DFT results

Crystal & Symmetry & System & Functional & Remark & Result \\
\hline
HfTi$_7$N$_4$ & Amm2, no. 38 & - & r2SCAN meta-GGA & - & lattice constant a 6.108 Å; lattice constant b 6.984 Å; lattice constant c 7.130 Å \\
Sb4AsPS4 & Cm & - & DFT (PBEsol) & - & lattice constant a 10.51 Å; lattice constant b 3.925 Å; lattice constant c 12.11 Å \\
TaPbS2 & P63/mmc & - & DFT (PBEsol) & doubtful: it includes the strain energy of another functional's geometry & energy of formation -0.99 eV/atom \\
Ag$_6$InSn & P4/mmm, no. 123 & - & DFT (PBE) & doubtful & density of states within about 0.4 eV of the Fermi level 0.282 states/eV per atom \\
zirconium carbosulfide MAX phase & - & H$_\text{i}^{0}$, simulation box of 32 atoms & DFT (PBEsol) & - & largest shift of a host atom 0.180 Å \\
tetragonal rutile tin dioxide & - & (001) face, film 4.8 angstroms in thickness & rigid-ion Morse (force field) & - & surface energy 2.68 J/m2 \\
In$_2$SeS & R3m, no. 160 & Te$_\text{S}$, 1 in every 7 substituted & PBE+D3(BJ) & - & lattice constant a 3.983 Å; lattice constant c 24.96 Å; mean distance from the doped site to its 3 nearest neighbours 2.825 Å; change in volume per atom 2.826 % \\
Co$_2$NiSn$_2$S$_2$ & C2/m, no. 12 & - & DFT (PBEsol) & - & net moment 0.02 μB/atom \\
HfZrSi$_2$O$_8$ & I$\bar{4}$m2, no. 119 & Li$_\text{i}^{0}$, simulation box of 36 atoms & DFT (PBEsol) & doubtful & net spin moment of the cell 1 μB \\
germanium monosulfide & - & isolated sheet & DFT (PBE) & - & ionization energy 5.14 eV \\
Mg3Zn2O5 & Immm & (001) surface, 15.1 Å film & PBE0@PBE & - & electron affinity 3.95 eV \\
B20 cobalt monogermanide & P2$_1$3, no. 198 & V$_\text{Ge}^{0}$, Co-rich limit, 32-atom supercell & DFT-LDA & doubtful: it includes the strain energy of another functional's geometry & defect formation energy 1.59 eV \\